Calculated properties

Formula	Space group	System	Theory	Remark	Density of states N(E) averaged over approximately E_F ± 0.4 eV [states/eV per atom]
NiHf4	#139	-	vdW-DF-C09	-	1.047
CoFeLa4Ba2	#160	superlattice period 1 + 1	LDA	-	1.181
Al2PdNiTc2Ti2	#115	superlattice period 2 + 2	HSE06	doubtful: the average over energy may be far from the value at the Fermi level itself, and can even change the other way	0.103
Al3CuSc2	#156	-	PBEsol	-	0.600